DFT results

- amorphous InGaZnO_x (In/Ga/Zn molar ratio 1/2/1), O atom (bonded to 2 Ga and 1 Zn; 2.71 Å from the defect) at interstitial H (charge -1; as H on metal; nearest metals Ga at 1.6 Å, Zn at 2.6 Å, Ga at 2.8 Å, Zn at 2.9 Å and In at 3.0 Å): HSE06 on r2SCAN geometries (remark: such values missed their lab check; a learned potential made the glass; usually not the lowest form at this charge; includes a lasting rearrangement of the glass) quadrupole coupling C_Q of ¹⁷O 4.99 MHz
- amorphous In-Ga oxide (In:Ga = 1:5), O atom (bonded to 3 Ga; 2.87 Å from the defect) at an O vacancy (charge 0; the missing O was bonded to 3 Ga; nearest metals Ga at 1.4 Å, Ga at 1.8 Å, Ga at 2.2 Å, Ga at 3.4 Å and Ga at 3.4 Å): DFT-r2SCAN (remark: such values missed their lab check; a learned potential made the glass) quadrupole coupling C_Q of ¹⁷O 5.97 MHz, field-gradient asymmetry η 0.39
- amorphous indium gallium oxide with an atomic In:Ga ratio of 1:1, O atom (bonded to 1 In and 2 Ga at 1.83 to 2.11 Å), defect-free, quenched sample 5: DFT-r2SCAN (remark: such values missed their lab check; a learned potential made the glass) quadrupole coupling C_Q of ¹⁷O 5.02 MHz, field-gradient asymmetry η 0.25
- amorphous indium zinc oxide with an atomic In:Zn ratio of 1:2, O atom (bonded to 1 In and 3 Zn; 2.91 Å from the defect) at an O vacancy holding one H (charge +1; as H on metal; the missing O was bonded to 4 Zn; nearest metals Zn at 1.8 Å, Zn at 1.8 Å, Zn at 2.0 Å, Zn at 2.4 Å and Zn at 3.1 Å): LAK on r2SCAN geometries (remark: such values missed their lab check; a learned potential made the glass) quadrupole coupling C_Q of ¹⁷O -2.56 MHz
- amorphous In-Ga-Zn oxide (In:Ga:Zn = 10:1:1), O atom (bonded to 4 In; 3.97 Å from the defect) at interstitial H (charge +1; as a hydroxyl; nearest metals In at 2.8 Å, In at 2.9 Å, In at 2.9 Å, In at 3.0 Å and In at 3.0 Å): LAK on r2SCAN geometries (remark: such values missed their lab check; a learned potential made the glass; includes a lasting rearrangement of the glass; the sign means little, as η is near 1) quadrupole coupling C_Q of ¹⁷O 1.68 MHz
- amorphous InGaZnO_x (In/Ga/Zn molar ratio 2/1/3), O atom (bonded to 1 In, 1 Ga and 2 Zn at 1.88 to 2.31 Å), defect-free, quenched sample 4: DFT-r2SCAN (remark: such values missed their lab check; a learned potential made the glass) quadrupole coupling C_Q of ¹⁷O 1.77 MHz, field-gradient asymmetry η 0.74
- amorphous InGaZnO₄ generated with a cooling rate of 3 K/ps, O atom (neighbours Ga at 1.90 Å (which has 4 O), Zn at 1.96 Å (4 O), Ga at 1.97 Å (4 O), Zn at 2.12 Å (5 O); 3.67 Å from the defect) at interstitial H (charge -1; as H on metal; nearest metals Zn at 1.6 Å, Ga at 1.7 Å, Zn at 3.0 Å, Ga at 3.2 Å and In at 3.3 Å): DFT-r2SCAN (remark: such values missed their lab check; a learned potential made the glass; usually not the lowest form at this charge) quadrupole coupling C_Q of ¹⁷O 2.35 MHz, field-gradient asymmetry η 0.16
- amorphous Ga-Zn oxide (Ga:Zn = 1:2), O atom (bonded to 1 Ga and 3 Zn; 3.13 Å from the defect) at an O vacancy holding one H (charge -1; as H on metal; the missing O was bonded to 1 Ga and 3 Zn; nearest metals Zn at 1.7 Å, Ga at 1.9 Å, Zn at 1.9 Å, Zn at 2.0 Å and Zn at 3.5 Å): DFT-r2SCAN (remark: such values missed their lab check; a learned potential made the glass; it may ionize in a larger cell; metals trap two of the electrons, and in HSE06 such forms are almost never as stable as charge +1) quadrupole coupling C_Q of ¹⁷O -2.61 MHz, field-gradient asymmetry η 0.54
- amorphous Ga-Zn oxide (Ga:Zn = 5:1), O atom (bonded to 3 Ga at 1.82 to 1.99 Å), defect-free, quenched sample 4: DFT-r2SCAN (remark: such values missed their lab check; a learned potential made the glass) quadrupole coupling C_Q of ¹⁷O 4.88 MHz, field-gradient asymmetry η 0.47
- amorphous InGaZnO_x (In/Ga/Zn molar ratio 3/2/1), O atom (bonded to 3 In and 1 Ga; 2.49 Å from the defect) at an O vacancy (charge 0; the missing O was bonded to 2 In, 1 Ga and 1 Zn; nearest metals In at 1.7 Å, Ga at 1.8 Å, Zn at 2.2 Å, In at 2.4 Å and In at 3.4 Å): HSE06 on r2SCAN geometries (remark: such values missed their lab check; a learned potential made the glass) quadrupole coupling C_Q of ¹⁷O 3.04 MHz
- amorphous In-Ga oxide (In:Ga = 1:2), O atom (bonded to 3 Ga; 3.44 Å from the defect) at an O vacancy (charge 0; the missing O was bonded to 1 In and 2 Ga; nearest metals In at 1.7 Å, Ga at 1.8 Å, Ga at 2.8 Å, Ga at 3.1 Å and In at 3.3 Å): LAK on r2SCAN geometries (remark: such values missed their lab check; a learned potential made the glass; includes a lasting rearrangement of the glass) quadrupole coupling C_Q of ¹⁷O 5.71 MHz
- amorphous gallium zinc oxide with an atomic Ga:Zn ratio of 1:1, O atom (bonded to 3 Ga at 1.88 to 1.97 Å), defect-free, quenched sample 8: DFT-r2SCAN (remark: such values missed their lab check; a learned potential made the glass) quadrupole coupling C_Q of ¹⁷O 6.35 MHz, field-gradient asymmetry η 0.39
- amorphous gallium zinc oxide with an atomic Ga:Zn ratio of 2:1, O atom (bonded to 2 Ga and 1 Zn; 3.65 Å from the defect) at interstitial H (charge -1; as H on metal; nearest metals Ga at 1.6 Å, Zn at 1.9 Å, Ga at 3.0 Å, Ga at 3.3 Å and Ga at 3.6 Å): DFT-r2SCAN (remark: such values missed their lab check; a learned potential made the glass; usually not the lowest form at this charge; includes a lasting rearrangement of the glass; the sign means little, as η is near 1) quadrupole coupling C_Q of ¹⁷O 4.51 MHz, field-gradient asymmetry η 0.98
- amorphous In-Ga-Zn oxide (In:Ga:Zn = 2:3:1), O atom (bonded to 1 In and 2 Ga; 2.78 Å from the defect) at interstitial H (charge +1; as a hydroxyl; nearest metals Ga at 2.4 Å, Ga at 2.5 Å, Ga at 2.6 Å, In at 2.8 Å and Zn at 2.8 Å): HSE06 on r2SCAN geometries (remark: such values missed their lab check; a learned potential made the glass) quadrupole coupling C_Q of ¹⁷O 4.92 MHz
- amorphous indium zinc oxide with an atomic In:Zn ratio of 5:1, O atom (bonded to 3 In; to 4 In without the defect; 2.67 Å from the defect) at interstitial H (charge -1; as H on metal; nearest metals In at 1.8 Å, In at 1.9 Å, In at 3.0 Å, In at 3.5 Å and Zn at 3.6 Å): DFT-r2SCAN (remark: such values missed their lab check; a learned potential made the glass; usually not the lowest form at this charge) quadrupole coupling C_Q of ¹⁷O 4.83 MHz, field-gradient asymmetry η 0.28
- amorphous Ga-Zn oxide (Ga:Zn = 1:5), O atom (bonded to 4 Zn at 1.94 to 2.06 Å) (the lower in coupling of 2 such), defect-free, quenched sample 4: HSE06 on r2SCAN geometries (remark: such values missed their lab check; a learned potential made the glass; the sign means little, as η is near 1) quadrupole coupling C_Q of ¹⁷O -3.05 MHz